First-principles data

Task: estimate the DFT-r2SCAN result for BaCaMg2Si2 (P-3m1) (at 300 K).
Answer: frequency below which heat is carried in 100 nm grains (50%) 74 cm-1 and frequency below which heat is carried in 100 nm grains (90%) 242 cm-1

Task: estimate the DFT-r2SCAN result for SmCuO2 (R-3m) (at 600 K).
Answer: frequency below which heat is carried in 100 nm grains (50%) 58 cm-1 and frequency below which heat is carried in 100 nm grains (90%) 168 cm-1

Q: What does DFT-r2SCAN give for GaLiNa₂As₂ (No. 64) (T = 300 K)?
A: The frequency below which heat is carried in 100 nm grains (50%) is 59 cm-1 and the frequency below which heat is carried in 100 nm grains (90%) is 119 cm-1.

Task: estimate the DFT-r2SCAN result for V₂MgO₆ (No. 12) (T = 300 K).
Answer: frequency below which heat is carried in 100 nm grains (50%) 131 cm-1 and frequency below which heat is carried in 100 nm grains (90%) 644 cm-1

Task: estimate the DFT-r2SCAN result for rhombohedral AlPrO₃ (T = 600 K).
Answer: frequency below which heat is carried in 100 nm grains (50%) 267 cm-1 and frequency below which heat is carried in 100 nm grains (90%) 544 cm-1

Q: What does r2SCAN+rVV10 give for Sn₂Zn₂As₃P (No. 5) (T = 600 K)?
A: The frequency below which heat is carried in 100 nm grains (50%) is 53 cm-1 and the frequency below which heat is carried in 100 nm grains (90%) is 115 cm-1.

Task: estimate the r2SCAN+U result for WCrCoO₆ (No. 102) (T = 600 K).
Answer: frequency below which heat is carried in 100 nm grains (50%) 104 cm-1 and frequency below which heat is carried in 100 nm grains (90%) 295 cm-1

Task: estimate the r2SCAN+rVV10 result for Ge₂Sb₂Se₅ (No. 164) (T = 300 K).
Answer: frequency below which heat is carried in 100 nm grains (50%) 56 cm-1 and frequency below which heat is carried in 100 nm grains (90%) 98 cm-1

Task: estimate the DFT-r2SCAN result for Cu₂B₂SeS₃ (No. 5) (T = 600 K).
Answer: frequency below which heat is carried in 100 nm grains (50%) 60 cm-1 and frequency below which heat is carried in 100 nm grains (90%) 213 cm-1

Task: estimate the r2SCAN+rVV10 result for KMgBi (P4/nmm) (at 300 K).
Answer: frequency below which heat is carried in 100 nm grains (50%) 44 cm-1 and frequency below which heat is carried in 100 nm grains (90%) 116 cm-1

Task: estimate the r2SCAN+U result for MgIn2VO6 (P1) (at 600 K).
Answer: frequency below which heat is carried in 100 nm grains (50%) 74 cm-1 and frequency below which heat is carried in 100 nm grains (90%) 213 cm-1

Task: estimate the DFT-r2SCAN result for LuKS₂ (No. 166) (T = 300 K).
Answer: frequency below which heat is carried in 100 nm grains (50%) 73 cm-1 and frequency below which heat is carried in 100 nm grains (90%) 137 cm-1

Task: estimate the DFT-r2SCAN result for AgLa₃SiSe₇ (No. 173) (T = 300 K).
Answer: frequency below which heat is carried in 100 nm grains (50%) 42 cm-1 and frequency below which heat is carried in 100 nm grains (90%) 89 cm-1

Task: estimate the r2SCAN+rVV10 result for MgCdTeSe (Cc) (at 300 K).
Answer: frequency below which heat is carried in 100 nm grains (50%) 35 cm-1 and frequency below which heat is carried in 100 nm grains (90%) 98 cm-1

Q: What does DFT-r2SCAN give for Ca2AlGeP (P21/m) (at 300 K)?
A: The frequency below which heat is carried in 100 nm grains (50%) is 78 cm-1 and the frequency below which heat is carried in 100 nm grains (90%) is 191 cm-1.

Task: estimate the DFT-r2SCAN result for Ni₄Zr₂HfSb₄ (No. 121) (T = 300 K).
Answer: frequency below which heat is carried in 100 nm grains (50%) 69 cm-1 and frequency below which heat is carried in 100 nm grains (90%) 156 cm-1